Simulation summary

Q: What does vdW-DF2 give for SiMe3Cl adsorbed on bare θ-TaN(0001), ending in Ta (1.12 intact molecules per nm²) (remark: the surface is metastable, as it has a lower form; at best metastable, as a reacted form is lower in r2SCAN+rVV10)?
A: The shortest bond from adsorbate Cl to surface Ta is 2.88 Å.